Simulation summary

Hg4STe3 in #25 was studied in PBEsol, where its shear modulus (Hill average) equals 13.74 GPa, its Young's modulus (Hill average) equals 37.41 GPa, its Poisson's ratio (Hill average) equals 0.361, its longitudinal speed of sound in a polycrystal equals 2.829 km/s, its transverse speed of sound in a polycrystal equals 1.320 km/s and its elastic Debye temperature equals 139.3 K.